DFT results

## slab model of the orthorhombic Pca21 ZrO2 (101) surface (free-standing, 4 cation layers), polarization along c, 1 OH⁻ adsorbed on the positive surface and 1 H⁺ on the negative surface per 37 Å² cell
HSE06 on r2SCAN+rVV10 geometries results
remark: not checked against measurements
surface energy (mean of both faces, relative to the crystal and free H2O at 0 K): 1.13 J/m²
energy relative to the bulk monoclinic (P21/c) phase and free H2O at 0 K: 714.1 meV per cation
energy of the crystal that it was cut from relative to the bulk monoclinic (P21/c) phase: 62.7 meV per cation
energy change from the bare film (per pair of charges put on the faces, taking up H2O, negative if favorable): -2.277 eV

## slab model of the orthorhombic Pca21 Hf0.5Zr0.5O2 (101) surface (free-standing, 6 cation layers), polarization along the c axis, alternating Hf/Zr layers, per 37 Å² surface cell: 3 adsorbed H2O per side, 1 H⁺ moved from the positive to the negative side
PBEsol on r2SCAN+rVV10 geometries results
remark: not checked against measurements
surface energy (mean of both faces, relative to the crystal and free H2O at 0 K): -0.17 J/m²
energy relative to the bulk monoclinic (P21/c) phase and free H2O at 0 K: -11.9 meV per cation
energy of the crystal that it was cut from relative to the bulk monoclinic (P21/c) phase: 55.2 meV per cation
energy change from the bare film (per cell, taking up H2O, negative if favorable): -9.060 eV